First-principles data

YLa$_3$O$_8$ (Cm) was studied in MACE-MPA-0 (machine-learned potential), where its formation energy from the elements equals -3.0 eV/atom.
ScPdCdZn (F-43m) was studied in HSE06, where its formation energy from the elements equals -0.5 eV/atom.
InAg$_4$Y (F$\bar{4}$3m) was studied in revTPSS (remark: doubtful: it includes the strain energy of another functional's geometry), where its formation energy from the elements equals -0.3 eV/atom.
Within PBEsol, Pt$_4$MoNb (Pmmm) is found to have a formation energy from the elements of -0.6 eV/atom.
SrCa3Cl8 (Pm-3m) was studied in rVV10, where its formation energy from the elements equals -2.7 eV/atom.
Within PBEsol, AlIn$_5$N$_6$ (P31m) (remark: doubtful: two programs disagree under PBEsol) is found to have a formation energy from the elements of -0.2 eV/atom.
Within r²SCAN, Cd$_5$SSe$_4$ (I4/mmm) is found to have a formation energy from the elements of -0.7 eV/atom.
Within r²SCAN, CdHfN2 (I41/amd) is found to have a formation energy from the elements of -0.9 eV/atom.
V$_2$TiTa$_3$N$_6$ (P$\bar{6}$) was studied in PET-OMAD-S (machine-learned potential), where its formation energy from the elements equals -1.3 eV/atom.
Within LAK, Al$_2$NiPtCu$_2$ (P4mm) (remark: doubtful: it includes the strain energy of another functional's geometry) is found to have a formation energy from the elements of -0.3 eV/atom.
Ru$_2$GeZn (P4/mmm) was studied in LDA, where its formation energy from the elements equals -0.1 eV/atom.
In2Al3Sb4As (R3m) was studied in LDA (remark: doubtful: it includes the strain energy of another functional's geometry), where its formation energy from the elements equals -0.1 eV/atom.
Al$_4$In$_3$P$_4$As$_3$ (R3m) was studied in PBEsol, where its formation energy from the elements equals -0.3 eV/atom.
Pb$_2$AgYS$_4$ (P2/m) was studied in HSE06, where its formation energy from the elements equals -1.0 eV/atom.
Within optB86b-vdW, AgCu$_3$SnMg (R3m) (remark: doubtful: it includes the strain energy of another functional's geometry) is found to have a formation energy from the elements of -0.1 eV/atom.
Cu$_6$Y$_2$B (Fm$\bar{3}$m) was studied in vdW-DF2, where its formation energy from the elements equals 0.0 eV/atom.
Within PET-OMAD-S (machine-learned potential), cubic spinel AgIn$_5$S$_8$ (F$\bar{4}$3m) is found to have a formation energy from the elements of -0.6 eV/atom.
Within rMS-RPBEl, sodium hexafluorohafnate(IV) (P$\bar{3}$1m) is found to have a formation energy from the elements of -3.3 eV/atom.
Within PET-OMAD-S (machine-learned potential), Cd$_3$S$_2$Te (R3m) is found to have a formation energy from the elements of -0.5 eV/atom.
Within RPA@r2SCAN, CoPtSi (F$\bar{4}$3m) is found to have a formation energy from the elements of -0.4 eV/atom.
Within rVV10, Ca$_3$As$_2$P (P$\bar{6}$2m) (remark: doubtful: it includes the strain energy of another functional's geometry) is found to have a formation energy from the elements of -1.1 eV/atom.
Pd$_2$NbHf$_3$ (P4mm) was studied in HSE06 (remark: doubtful: it includes the strain energy of another functional's geometry), where its formation energy from the elements equals -0.5 eV/atom.
GdTeSe$_2$O (P4/nmm) was studied in HSE06, where its formation energy from the elements equals -1.6 eV/atom.
Within MS2, PdZrGe (P6$_3$mc) is found to have a formation energy from the elements of -0.9 eV/atom.